According to transition-state theory on optB88-vdW//r2SCAN+rVV10, bis(acetylacetonato)dioxomolybdenum adsorbed on a full inhibitor layer of acetylacetone (enol) (bound by Hacac → C5H7O2* + ½ H2; 2.7 per nm²) on clean W(110) surface (1.48 nm² cell) (remark: not checked against measurements; with estimated vibrations) has a Arrhenius activation energy of molecular desorption (250 °C) of 0.95 eV, a log10 of the rate constant of molecular desorption in s⁻¹ (150 °C) of 7.2, a log10 of the rate constant of molecular desorption in s⁻¹ (250 °C) of 9.4 and a log10 of the rate constant of molecular desorption in s⁻¹ (350 °C) of 10.8.
According to rev-vdW-DF2//r2SCAN+rVV10, the reaction [C2H3O2]* + HfCpCl3 → Cl* + [C2H3O2]Hf(C5H5)Cl2* (HfCpCl3 = trichloro(cyclopentadienyl)hafnium) at a full inhibitor layer of acetic acid (bound by AcOH + OH* → C2H3O2* + H2O; 6.7 per nm²), less one molecule per cell, on amorphous HfO2 with 6.7 OH per nm² (1.19 nm² cell) (remark: not checked against measurements; one patch of a glass that a learned potential made; other bonds change too) has a reaction energy (from the separated reactants to the adsorbed products) of -0.04 eV.
At the transition-state theory on optB88-vdW//r2SCAN+rVV10 level, the reaction C10H23Si* + H2 → C10H24Si + H* at a full inhibitor layer of (dimethylamino)dimethyl(octyl)silane (bound by SiMe2(nOct)(NMe2) + H* → SiC10H23* + C2H7N; 0.7 per nm²) on amorphous SiO2 with a methylated surface, used as a model of SiOCH, having 2.8 Si-CH3 and 1.4 OH per square nanometer (1.45 nm² cell, gas at 10 Pa) (remark: r2SCAN+rVV10 missed its lab check on layers' densities and losses; crowded by its periodic images; one patch of a glass that a learned potential made; the slab may have a lower form) shows a log10 of the net rate per site in s⁻¹, ignoring competing reactions (150 °C) of -26.9, a log10 of the net rate per site in s⁻¹, ignoring competing reactions (250 °C) of -21.1, a log10 of the net rate per site in s⁻¹, ignoring competing reactions (350 °C) of -17.2 and a log10 of the net rate per site in s⁻¹, ignoring competing reactions (450 °C) of -14.4.
At the transition-state theory on optB88-vdW//r2SCAN+rVV10 level, the reaction Ru(EtCp)(NC4H4) → Ru(EtCp)* + NC4H4* (Ru(EtCp)(NC4H4) = (ethylcyclopentadienyl)(pyrrolyl)ruthenium) at a full inhibitor layer of acetylacetone (enol) (bound by Hacac → C5H7O2* + ½ H2; 3.4 per nm²) on bare (100) face of TiN (1.78 nm² cell, gas at 10 Pa) (remark: not checked against measurements; a surface atom is drawn up, over an unknown barrier; from a constrained structure, not a true saddle; its electronic state is in doubt; the final products' energy is unknown; with estimated vibrations) shows a log10 of the net rate per site in s⁻¹, ignoring competing reactions (150 °C) of -71.2, a log10 of the net rate per site in s⁻¹, ignoring competing reactions (250 °C) of -57.8 and a log10 of the net rate per site in s⁻¹, ignoring competing reactions (350 °C) of -48.7.
According to transition-state theory on r2SCAN+rVV10, the reaction [C6H5S]* + Ru(EtCp)2 → EtCp* + [C6H5S]Ru(EtCp)* (Ru(EtCp)2 = bis(ethylcyclopentadienyl)ruthenium) at a full inhibitor layer of benzenethiol (bound by PhSH → C6H5S* + ½ H2; 1.9 per nm²) on clean Ru(0001) surface (1.57 nm² cell, gas at 10 Pa) (remark: not checked against measurements; from a constrained structure, not a true saddle; with estimated vibrations) has a log10 of the prefactor of the reaction from the adsorbed state in s⁻¹ (250 °C) of 12.8 and a log10 of the rate constant of the reaction from the adsorbed state in s⁻¹ (250 °C) of -20.8.